{"formula": "Zr5AgSn3", "sg": "P63/mcm", "case": "Au substituting for Ag, 1 in 4", "xc": "hybrid DFT (HSE06)", "density of electronic states g(E) within roughly 0.4 eV on either side of the Fermi level [states/eV per atom]": 0.579}